Simulation summary

With HSE06 at r²SCAN's lattice, we obtain for a substitutional boron impurity at the aluminum site neighboring a substitutional calcium impurity at the aluminum site in wurtzite aluminium nitride (space group P6₃mc) (defect charge 0, Cs point symmetry) a shortest B–N bond length at the defect of 1.436 Å.